First-principles data

InGa₂AlP₄ (space group Amm2), (100) plane strained biaxially by -3%; GFN1-xTB (tight binding); V/N 22.1 A^3/atom